rev-vdW-DF2 predicts that triclinic Cu2CdSiSeSTe2 (P1, no. 1) (remark: doubtful: it includes the strain energy of another functional's geometry) has a formation energy referenced to the C2 phases of Cu2CdSiS2Te2 and Cu2CdSiSe2Te2 of 0.329 meV per atom.